Simulation summary

Formula, Theory, Remark, DC dielectric constant
"amorphous TiO2-Nb2O5-Bi2O3-SiO2 (14.1 mol% Nb2O5, 8.6 mol% Bi2O3 and 6.1 mol% SiO2, balance TiO2)", r²SCAN, a learned potential made the glass, 28.233
"amorphous SiO2-TiO2-GeO2 (21 mol% TiO2 and 5 mol% GeO2, balance SiO2)", r²SCAN, a learned potential made the glass, 5.391
amorphous Zr43Ti29Hf15Al13 oxide, r²SCAN, a learned potential made the glass, 23.907
amorphous Te40Si34Ge26, r²SCAN, a learned potential made the glass, 17.605
amorphous Zr0.84Ti0.11Hf0.05O2, r²SCAN, a learned potential made the glass, 22.109
amorphous Hf58Ta33Zr9 oxide, r²SCAN, a learned potential made the glass, 18.931
amorphous Si37Se63, r²SCAN, a learned potential made the glass, 6.500
amorphous Hf67La23Ba10 oxide, r²SCAN, a learned potential made the glass, 18.861
"amorphous La2O3-Al2O3-ZrO2-Ta2O5 (19.1 mol% Al2O3, 18.2 mol% ZrO2 and 8.2 mol% Ta2O5, balance La2O3)", r²SCAN, a learned potential made the glass, 21.548
amorphous Si73C27 at 2.174 g/cm³, r²SCAN, a learned potential made the glass, 16.142
amorphous Se37S29Ge18In16, r²SCAN, a learned potential made the glass, 11.360
"amorphous In2O3-HfO2-SnO2 (41.8 mol% In2O3 and 15.6 mol% SnO2, balance HfO2)", r²SCAN, a learned potential made the glass, 17.259
amorphous Hf0.69Sr0.23Zr0.08O1.22N0.37, r²SCAN, a learned potential made the glass, 19.374
amorphous Y2O3/SrO-doped SiO2 (13.6 mol% Y2O3 and 9.1 mol% SrO), r²SCAN, a learned potential made the glass, 7.707
"amorphous HfO2-MgO-SiO2 (34 mol% MgO and 12 mol% SiO2, balance HfO2)", r²SCAN, a learned potential made the glass, 14.041
amorphous Ge16Si11P6Se67, r²SCAN, a learned potential made the glass, 6.975
"amorphous HfO2-Ta2O5-Al2O3 (17.3 mol% Ta2O5 and 10.9 mol% Al2O3, balance HfO2)", r²SCAN, a learned potential made the glass, 15.441
amorphous Ge44Se28Te28, r²SCAN, a learned potential made the glass, 24.103
amorphous Si0.65Al0.25B0.1O0.73N0.73, r²SCAN, a learned potential made the glass, 7.485
"amorphous SnO2-In2O3-Ga2O3-ZnO (20 mol% In2O3, 15.5 mol% ZnO and 9 mol% Ga2O3, balance SnO2)", r²SCAN, a learned potential made the glass, 14.786
amorphous Al2O3-doped ZrO2 (13.6 mol% Al2O3), r²SCAN, a learned potential made the glass, 20.441
"amorphous Al2O3-SiO2-Y2O3 (34.7 mol% SiO2 and 9.9 mol% Y2O3, balance Al2O3)", r²SCAN, a learned potential made the glass, 8.427
"amorphous HfO2-Al2O3 (30.7 mol% Al2O3, balance HfO2)", r²SCAN, a learned potential made the glass, 15.006
"amorphous ZrO2-La2O3-HfO2-Al2O3 (25.1 mol% HfO2, 14.4 mol% La2O3 and 5.4 mol% Al2O3, balance ZrO2)", r²SCAN, a learned potential made the glass, 22.026
amorphous B39Al24Si24P13 oxide, r²SCAN, a learned potential made the glass, 4.385
amorphous Si0.63Mg0.21B0.16O0.56N0.77, r²SCAN, a learned potential made the glass, 8.053
amorphous Si62H38 at 1.868 g/cm³, r²SCAN, a learned potential made the glass, 9.305
"amorphous Al2O3-TiO2-BaO (35.1 mol% Al2O3 and 12.2 mol% BaO, balance TiO2)", r²SCAN, a learned potential made the glass, 14.432
amorphous Zn0.7In0.3O1.15, r²SCAN, a learned potential made the glass, 13.105
amorphous Zr40Y27Hf24Ti9 oxide, r²SCAN, a learned potential made the glass, 21.340
amorphous Al84La8Si8 oxide, r²SCAN, a learned potential made the glass, 9.553
amorphous Se46In20S20Te14, r²SCAN, a learned potential made the glass, 18.747